Within hybrid DFT (HSE06), Cd$_2$Mg$_2$S$_3$Se [Pmm2, #25] (at 3 GPa) is found to have a calculated band gap of 2.99 eV.
ZrGe$_5$N$_8$ [R$\bar{3}$m, #166] was studied in PET-MAD-S 1.6+D3(BJ) (machine-learned potential), where its frequency of the lowest Γ-point optical mode (negative values denote imaginary frequencies) equals 94.59 cm-1, its direction-averaged lattice contribution to the thermal conductivity at 300 K equals 11.24 W m⁻¹ K⁻¹, its lattice thermal conductivity perpendicular to the c axis at 300 K equals 9.241 W m⁻¹ K⁻¹, its lattice thermal conductivity κ$_L$ along c at 300 K equals 15.24 W m⁻¹ K⁻¹ and its average lattice thermal conductivity of the isotopically pure crystal at 300 K equals 11.66 W m⁻¹ K⁻¹.
Within PET-MAD-S 1.6 (machine-learned potential), In$_5$AlSb$_4$As$_2$ [P3m1, #156] is found to have a frequency of the lowest Γ-point optical mode (negative values denote imaginary frequencies) of 23.46 cm-1.
Within DFT-PBEsol, NiSi2 [Fm-3m] (remark: without LO-TO splitting) is found to have a highest-frequency Γ mode without LO–TO splitting of 330 cm-1.
Within PBEsol+U, TmBi$_2$O$_4$Br [P4/mmm, #123] (+1.5% biaxial strain in the (001) plane, other dimensions held) is found to have a maximum local spin moment of 1.953 Bohr magnetons and an average in-plane stress (tensile positive) of 3.840 GPa.
ordered Ta$_{0.5}$Nb$_{2.5}$Si [P$\bar{4}$m2, #115] was studied in hybrid DFT (HSE06), where its S-wave velocity of the polycrystalline material equals 3.261 km s⁻¹ and its elastic Debye temperature θ$_D$ equals 426.3 K.
Within DFT (r2SCAN), Li$_4$AgCl$_5$ [R3m, #160] (+1% uniaxial strain along [1-100]) is found to have an average transverse strain of -0.347 %.
Within DFT (r2SCAN), Ta$_5$Ni$_2$ [I4/mmm, #139] is found to have an atomic volume of 15.9 Å³ per atom.
ordered W$_{0.5}$Mo$_{0.5}$Si [Imm2, #44] was studied in SevenNet-l3i5 (machine-learned potential), where its frequency of the lowest Γ-point optical mode (negative values denote imaginary frequencies) equals 40.24 cm-1.
YScAg [I4mm, #107] was studied in DFT (r2SCAN), where its ρλ figure of merit for basal-plane transport equals 11.35 10⁻¹⁶ Ω m² and its c-axis resistivity–mean free path product equals 17.14 10⁻¹⁶ Ω m².
MgSc$_2$Pd$_3$ [P4/mmm, #123] was studied in DFT (r2SCAN), where its cell parameter a equals 3.275 angstrom, its unit-cell parameter c equals 9.631 angstrom, its density equals 6.968 g/cm³, its average nearest-neighbour interatomic distance equals 2.810 angstrom, its shortest Pd nearest-neighbour distance equals 2.799 angstrom and its first-shell Pd bond distance (max.) equals 3.275 angstrom.
Within DFT-PBEsol, LiMoOsGa [F$\bar{4}$3m, #216] (on the lattice of LiMoOsAl) is found to have a frequency of the lowest Γ-point optical mode (negative values denote imaginary frequencies) of 181.1 cm-1.